formula & symmetry & system & theory & remark & result \\
\hline
Hf3Sc2In3 & No. 71 & - & r2SCAN meta-GGA & - & mean atomic volume 21.9 Å3/atom \\
Pt3Hg5 & No. 65 & using the Pt3Ag5 cell parameters & r2SCAN-L & doubtful & D(E) averaged from about 0.2 eV below to about 0.2 eV above E_F 0.290 states/eV per atom \\